Formula; System; Functional; Remark; Result
cleavage of fluorine from surface-bound SiF₃N(CH₃)₂, with SiF₂N(CH₃)₂ and F both staying adsorbed, on C54-TiSi₂(111) terminated by silicon; -; optB88-vdW//rev-vdW-DF2; not checked against measurements; ΔE_rxn (species adsorbed separately) -0.30 eV
model native oxide of W: a-WO₃, 4.1 OH nm⁻²; reaction OH* + EtOH → OEt* + H2O (EtOH = ethanol), in-plane cell area 1.46 nm²; optB88-vdW//r2SCAN+rVV10; "not checked against measurements; one patch of a glass that a learned potential made; the gaseous product is hardly bound there"; energy of the adsorbed products relative to the separated reactants -0.11 eV